* BeNiHfS4 in P3m1: r2SCAN+rVV10 volumetric mass density 5.06 g/cm^3, energy relative to the most stable decomposition products 36 meV atom⁻¹, cohesive energy 5.21 eV per atom, DOS(EF) 0.07 per eV per atom
* Al2B5 in P21/m: r2SCAN volumetric mass density 2.92 g/cm^3, energy relative to the most stable decomposition products 23 meV atom⁻¹, cohesive energy 5.49 eV per atom, DOS(EF) 0.14 per eV per atom
* CuLa2N4Si in P21/m: r2SCAN volumetric mass density 5.50 g/cm^3, energy relative to the most stable decomposition products 259 meV atom⁻¹, cohesive energy 5.44 eV per atom, DOS(EF) 0.23 per eV per atom
* IrS4Zr in P2/m: r2SCAN+rVV10 volumetric mass density 5.75 g/cm^3, cohesive energy 5.30 eV per atom, DOS(EF) 0.143 per eV per atom
* AlC2Ca in P1: r2SCAN+rVV10 volumetric mass density 2.86 g/cm^3, energy relative to the most stable decomposition products 70 meV atom⁻¹, cohesive energy 5.60 eV per atom
* Bi2HfO6Pd in Pc: r2SCAN+rVV10 volumetric mass density 9.41 g/cm^3, energy relative to the most stable decomposition products 53 meV atom⁻¹, cohesive energy 5.24 eV per atom
* BeN2Si in Cm: r2SCAN volumetric mass density 3.23 g/cm^3, cohesive energy 5.87 eV per atom; vs measured: BeN2Si (wurtzite, P63mc): density 3.24 g/cm³ (calculated from lattice parameters, X-ray)
* Ta2Mn3Co in P63/mmc: r2SCAN volumetric mass density 11.81 g/cm^3, energy relative to the most stable decomposition products 53 meV atom⁻¹, cohesive energy 5.18 eV per atom, DOS(EF) 0.73 per eV per atom
* Cl4FeS4V3 in Cc: r2SCAN+D4 volumetric mass density 3.31 g/cm^3, energy relative to the most stable decomposition products 37 meV atom⁻¹
* Ag3GaO5Sn in C2/m: r2SCAN+rVV10 volumetric mass density 7.36 g/cm^3, energy relative to the most stable decomposition products 50 meV atom⁻¹, cohesive energy 4.20 eV per atom
* CuO3Zn3 in P3m1: r2SCAN volumetric mass density 5.97 g/cm^3, energy relative to the most stable decomposition products 233 meV atom⁻¹, cohesive energy 3.57 eV per atom, DOS(EF) 0.14 per eV per atom
* O3ScSi in P21/c: r2SCAN volumetric mass density 3.41 g/cm^3, energy relative to the most stable decomposition products 44 meV atom⁻¹, cohesive energy 6.72 eV per atom